compound; space group; system; method; remark; result
gas-phase protolysis TaH3Cp2 + HCOOH → TaH2(HCOO)Cp2 + H2; -; -; ωB97X-D3(BJ); -; "ΔS‡(298 K, 1 bar) relative to separated reactants on the singlet surface -165.2 J/(mol K); vibrational zero-point component of Δ‡H on the singlet PES referenced to the separated reactants -3.0 kJ/mol"
amorphous Ga2O3 (a-Ga2O3); -; "Ga atom (bonded to 5 O; 3.67 Å from the defect) at an O vacancy (charge 0; the missing O was bonded to 3 Ga; nearest metals Ga at 1.4 Å, Ga at 1.6 Å, Ga at 2.3 Å, Ga at 3.1 Å and Ga at 3.6 Å)"; LAK on r²SCAN geometries; "such values missed their lab check; a learned potential made the glass"; nuclear quadrupole coupling constant C_Q of ⁷¹Ga 9.1 MHz
hydroxylated monoclinic HfO2(-111), with 2.3 terminal OH and 2.3 bridging OH per nm²; -; "C atom (bonded to H, N and 2 C; one of 2 alike) of intact adsorbed SiH3(NiPr2), coverage 0.76 per nm²"; r²SCAN ΔSCF on r²SCAN+rVV10 geometries; not checked against measurements; initial-state part of the C 1s shift (relative to C bonded to H, N and 2 C in gaseous SiH3(NiPr2)) 0.17 eV
the reaction SiCl4* → SiCl3* + Cl* on Ni-terminated δ-Ni2Si(100) (axes b < a < c) precovered with 5.7 Cl per nm²; -; 1.05 nm² cell; r²SCAN+rVV10//rev-vdW-DF2; "the same calculation in rev-vdW-DF2 missed its lab check on clean surfaces' barriers; any barrier to entering the layer is left out; DFT didn't follow the whole path"; saddle-point energy with respect to the gaseous reactant -0.07 eV
wurtzite GaN; P63mc; Fe on Ga's site next to Si on Ga's site, charge +1, spin 5/2, about C1 symmetry, nucleus: Fe with 4 N at 1.95 to 2.03 Å, part of the defect and with the most spin; DFT-HSE06; -; "local spin population from Voronoi analysis 4.142 electrons; s-projected spin magnetization within the atom's PAW sphere 0.018 electrons; spin-up minus spin-down p occupation in the atom's PAW sphere 0.090 electrons; d-orbital spin population in the atom's PAW sphere 3.940 electrons"
gas-phase protolytic ligand exchange between TaF5 and CH3C(O)OH forming Ta(CH3C(O)O)F4 and HF; -; -; ωB97X-D3(BJ); -; "reacting Ta-F bond length in reactant 1 1.85 angstrom; MBO of the reacting Ta–F bond in reactant 1 1.07; q_Hirshfeld(Ta) in the first reactant 1.04 e; r(H-O) for the reacting bond of reactant 2 0.97 angstrom; BO_Mayer(H–O) of the reacting bond in reactant 2 0.95"
interstitial O near the Si(001)/HfO2 interface; -; 0.9 Å into the Si from interface 2, the lower (001) face of Si against HfO2, bonded to 2 Si at charge 0, bonded to 2 Si at charge -2, Fermi level at the VBM of Si, against O2 molecules; DFT-r2SCAN; "one site in one model; the defect moves or rebonds away from this site; not checked against measurements"; E^f (q = -2) -1.05 eV
clean Ta(110) surface; -; "band of the C-C stretch of CH bonded to two C and Ru (mixed with the bend of CH bonded to two C and Ru; the higher in wavenumber of 2 such; 2 modes per cell) at the reacting site after the step RuCp2 → Ru(C5H5)* + C5H5*, in-plane cell area of 1.2 nm²"; DFT-PBEsol; "not checked against measurements; the product may have lower forms"; infrared intensity per cell for polarization perpendicular to the surface 0.8 km/mol
zinc-blende InP; F-43m; B on In's site next to interstitial H, charge -1, C3v symmetry, local vibrational mode: the 7th highest of 7 found about its light atoms, 2-fold degenerate, in a phonon gap; DFT-r2SCAN; the defect has a further local mode, which wasn't calculated; "kinetic energy fraction of the mode localised on the largest contributor of the 3 P neighbours at 2.07 Å from the defect B 0.21; fraction of the mode's kinetic energy on a P atom 2.07 Å from the defect's B atom (2nd largest fraction among 3 such atoms) 0.21; squared amplitude of the normalised mass-weighted eigenvector on a P atom 2.07 Å from the defect B, 3rd largest of 3 such values 0.20; fraction of the mode's kinetic energy localized on the defect's B atom 0.12"
diffusion of the pair of substitutional Ru and a vacancy on Al sites along the Σ5 (310)[001] symmetric tilt grain boundary in L12 Al3Sc; -; -; DFT-r2SCAN; not checked against measurements; segregation energy relative to the same defect in bulk Al3Sc (negative = favourable) -2.69 eV
gas-phase reaction InMe2(NiPr2) → InMe2 + NiPr2; -; -; a collision-limit estimate on PBE0-D3(BJ); not checked against measurements; "log10(k∞,max/s⁻¹) at 300 °C -1.8; log10(k∞,max/s⁻¹) at 400 °C 1.5"
O at the Σ5 symmetric tilt GB in bcc W with boundary plane (310) and tilt axis [001]; -; at interstitial sites, 3.15 atoms nm⁻² of solute; r²SCAN + Landauer transport; "this method missed its lab check on pure metals' clean boundaries; the solute changed the boundary's structure; may not be converged"; "impurity-induced excess boundary resistance (resistance × area) 0.37 fΩ m²; area-normalized resistance 1.50 fΩ m²; 1 − T̄ (T̄ = mean electron transmission probability) 56.7 %; Landauer G/A 0.3771 ×10¹⁵ S/m²"
3C-SiC(001)-2×1, otherwise covered with H; -; reaction H2O(g) → OH* + H* (dissociative adsorption) at the two atoms of one dimer (bare Si and bare Si), A = 1.52 nm² per surface cell; transition-state theory on RPBE//r²SCAN+rVV10; r2SCAN+rVV10 missed its lab check on barriers; "log₁₀ of the rate of crossing the barrier from the gas, per free site, in s⁻¹, at p = 1 Torr and T = 1350 °C 3.4; log₁₀ of the rate of crossing the barrier from the gas, per free site, in s⁻¹, at p = 1 Torr and T = 1600 °C 3.3; base-10 logarithm of the rate constant (s⁻¹) at 1100 °C, with the adsorbed state as the initial state 12.4; base-10 logarithm of the rate constant (s⁻¹) at 1350 °C, with the adsorbed state as the initial state 12.5; base-10 logarithm of the rate constant (s⁻¹) at 1600 °C, with the adsorbed state as the initial state 12.6"
the reaction Ni(Me-amd)2* → Ni(Me-amd)* + Me-amd* on Al/Ni-terminated NiAl(110) precovered with 1.8 CH3CH(CH2)CH3 per nm²; -; 1.64 nm² cell, Me-amd: N,N'-dimethylacetamidinate; r²SCAN+rVV10//rev-vdW-DF2; the same calculation in rev-vdW-DF2 missed its lab check on clean surfaces' barriers; "activation energy from the adsorbed reactant 0.72 eV; saddle-point energy with respect to the gaseous reactant -2.43 eV"
wet-etch step in which HF and H3O⁺ in water jointly break the Si-N bond of the SiCN cluster model SiF3-N(CH3)2; -; 3 extra explicit H2O, [preassociated etchant] = 1 M, associative mechanism; r²SCAN-D4/SMD//B3LYP-D4; this method missed its lab check; ΔG(separated reactants → product complex) at 25 °C -121.1 kJ/mol
wurtzite aluminum nitride; -; (Ti_Al–Hf_Al) defect complex, charge -1, spin 3/2, about C1 symmetry, nucleus: Ti with 4 N at 2.07 to 2.18 Å, part of the defect and with the most spin; DFT-HSE06; "transition-metal guests' couplings missed their lab check; the ground state is unsure; much of the isotropic part may be the PAW potential's error; the orbital term is left out, and may be large"; "smallest-magnitude principal value of the ⁴⁷Ti hyperfine tensor -3.09 MHz; principal value of A(⁴⁷Ti) with the second-largest magnitude 8.02 MHz; ⁴⁷Ti hyperfine matrix eigenvalue with the largest absolute value 8.39 MHz; core contribution to A_iso(⁴⁷Ti) 27.8 MHz"